DFT results

crystal, symmetry, system, functional, remark, quadrupole coupling constant eQV_zz/h of ¹³⁷Ba [MHz]
monoclinic HfO2, P21/c, "Ba on Hf's site next to S on O's site, charge +1, spin 1/2, on the O site with 3 Hf at a mean 2.08 Å, about C1 symmetry, nucleus: Ba with 7 O at 2.34 to 3.36 Å and 1 S at 2.84 Å, part of the defect, 2.84 Å from the atom with the most spin", PBEsol on HSE06 geometries, "this charge is never the stable one; the sign means little, as η is near 1", -133